DFT results

V_O in a-In-Ga-Zn-O (In:Ga:Zn = 4:2:3) (model 4 (168 atoms/cell)) was studied in hybrid DFT (HSE06) (remark: a learned potential made the glass; not checked against measurements; the RPA puts such levels lower in energy), where its E_CBM − ε(+2/0), each charge state in its own ground-state site equals -0.31 eV.
The reaction Ni* + 2 Cl* + CO(g) → Ni vacancy + NiCl2(CO)(g) at a top Ni atom (originally bonded to 5 Cl) on NiCl2 (10-14) (cell area 1.44 nm²) was studied in rev-vdW-DF2//r2SCAN+rVV10 (remark: not checked against measurements; another spin state is close in energy), where its overall energy of reaction per atom etched equals 1.89 eV.
Within PBEsol on rescaled r2SCAN geometries, the V_Ir–H complex in IrAl (Pm-3m, no. 221) (remark: not checked against measurements; the real crystal is probably full of vacancies, unlike this ideal one) is found to have a log10 of the vacancy concentration per host atom required to trap 50% of the H at 100 °C of -12.1, a log10 of the vacancy concentration per host atom required to trap 50% of the H at 400 °C of -6.9 and a log10 of the vacancy concentration per host atom required to trap 50% of the H at 800 °C of -4.5.
A complex of a substitutional Sn dopant and N in an interstitial position in diamond cubic Si (Fd-3m, no. 227) (charge 0, Cs symmetry, local vibrational mode: the 3rd highest of 3, mostly of atoms other than the defect's N) was studied in DFT (r2SCAN), where its kinetic energy fraction of the mode localized on the larger contributor of the 2 Si neighbors at 1.76 Å from the defect N equals 0.37, its fraction of the mode's kinetic energy on a Si atom 1.76 Å from the defect's N atom (smaller fraction of 2 such atoms) equals 0.26 and its fraction of the mode's kinetic energy on a Si atom 1.73 Å from the defect's N atom equals 0.15.
V_O–N complex near the a-Al2O3/a-InGaZnO4 interface (in the amorphous Al2O3, 2.0 Å away from interface 1) was studied in DFT (r2SCAN) (remark: one site in one model; the glass itself may hold the carrier; includes a wider rearrangement of the stack; the same calculation in HSE06 missed its lab check), where its thermodynamic transition level ε(+3/+2) relative to the valence band maximum of amorphous InGaZnO4 equals 0.61 eV and its thermodynamic transition level ε(+2/-1) relative to the valence band maximum of amorphous InGaZnO4 equals 0.86 eV.
F interstitial migration in WN (Pm-3m, no. 221) (stable configuration: substitutional F on the N sublattice plus the ejected N atom) was studied in RPBE + harmonic transition-state theory on rescaled r2SCAN geometries and vibrations (remark: not checked against measurements; the lowest interstitial has a host atom off its site, which may take a high barrier to reach; in the undisturbed crystal it would dissolve less, bind to vacancies much more strongly and perhaps move faster; a lower path may have been missed; most of the impurity would be trapped at vacancies, so a measured diffusivity would be lower; reaching this path from the most stable site may cost more), where its log10 diffusivity (m²/s, T = 100 °C) equals -64.5, its log10 diffusivity (m²/s, T = 400 °C) equals -38.9, its log10 diffusivity (m²/s, T = 800 °C) equals -27.1, its apparent activation energy of the diffusion coefficient at 400 °C equals 4.24 eV and its common logarithm of the diffusion frequency factor D₀ in m²/s at 400 °C equals -7.2.
Within hybrid DFT (HSE06), Na on Mg's site in MgO (Fm-3m) (in its lowest form at each charge) (remark: the supercell may bias an open shell's anisotropy; not checked against measurements) is found to have a (0/-1) charge transition level above the VBM at -1.5% hydrostatic volume change of 0.274 eV, a (0/-1) charge transition level above the VBM at +1.5% hydrostatic volume change of 0.280 eV, an ε(0/-1) − E_VBM at -2% (001) biaxial strain, lowest-energy orientation of 0.215 eV, an ε(0/-1) − E_VBM at +2% (001) biaxial strain, lowest-energy orientation of 0.264 eV, an ε(0/-1) − E_VBM for the lowest-energy orientation under [110] uniaxial stress at -1% strain of 0.270 eV and an ε(0/-1) − E_VBM for the lowest-energy orientation under [110] uniaxial stress at +1% strain of 0.256 eV.
Co replacing Si in VSi2 (P6_222, no. 180) was studied in r2SCAN + defect scattering theory (remark: not checked against measurements; only the initial slope, as a whole at.% may add far less; it's magnetic in only some functionals), where its direction-averaged residual resistivity per atomic percent in the dilute limit equals 59.9 μΩ cm per at.%, its dρ_0,a/dc (c → 0) equals 68.6 μΩ cm per at.% and its Δρ_0,c per at.% in the dilute limit equals 42.6 μΩ cm per at.%.
gaseous Ru(NMe2)2 (name: bis(dimethylamido)ruthenium) was studied in B2GP-PLYP-D3(BJ)//ωB97X-D3(BJ), where its ΔE_elec (quintet − triplet) equals 0.40 eV.
A substitutional Ag dopant in α-Ti (P6_3/mmc, no. 194) was studied in RPBE (remark: the same calculation in PBEsol missed its lab check), where its Ω_rel equals -0.1 Å³, its slope of the defect formation energy versus biaxial strain in the (001) plane (tensile positive) equals 20 meV/% and its strain derivative of the defect formation energy under uniaxial tension along [100] equals 6 meV/%.
YCu4In (F-43m, no. 216) (r2SCAN-relaxed structure) was studied in r2SCAN + SOC (remark: its Fermi surface is small, so slight doping could change this greatly), where its ballistic-limit conductance per cross-sectional area, current crossing the (001) plane equals 0.0278 ×10¹⁵ S/m², its ballistic-limit conductance per cross-sectional area, current crossing the (110) plane equals 0.0291 ×10¹⁵ S/m² and its ballistic-limit conductance per cross-sectional area, current crossing the (111) plane equals 0.0293 ×10¹⁵ S/m².
Within r2SCAN-D4//ωB97X-D3(BJ), the gas-phase dissociative ionization e⁻ + AlMe(SMe) → Al(SMe) + CH3⁺ + 2 e⁻ (remark: not checked against measurements) is found to have a thermochemical reaction threshold ΔE(0 K) of 12.01 eV.